DFT results

* LaCrAsS (space group No. 129), neutral Cr antisite on the As site (Cr_As), 32-atom cell: PBEsol mean outward shift of the defect site's first shell of neighbours -0.253 Å, largest shift of a host atom 0.253 Å
* TaNbC (space group P2/m): PBE lattice constant a 4.976 Å, lattice constant b 3.130 Å, lattice constant c 10.84 Å
* Hf2TiS6 (space group No. 12): GLLB-SC hole mass (harmonic mean over directions) 0.766 m_e
* Sr2N (space group No. 166), (11-20) face, 5.7 Å film: PET-MAD-S 1.6 (machine-learned potential) surface energy 0.68 J/m²